Calculated properties

Q: What does r2SCAN give for BaSrHfSnO₆ [R-3m, no. 166] (m/n superlattice, m = 2, n = 2)?
A: The calculated electronic band gap is 3.80 eV.

Q: What does SevenNet-l3i5 (machine-learned potential) give for LaScNb₂O₈ [I-4, no. 82]?
A: The formation energy from the elements is -2.99 eV per atom.